A B antisite on the N site in h-BN (No. 194) (at the measured lattice, charge -1, spin 1/2, about C3v symmetry, nucleus: B with 3 N at 1.45 Å, 2.87 Å from the atom with the most spin) was studied in HSE06 (remark: in a test radical the isotropic part was over 25% off the all-electron value), where its isotropic ¹¹B hyperfine coupling a equals -1.64 MHz and its axial ¹¹B hyperfine coupling b (A∥ = a + 2b) equals 0.84 MHz.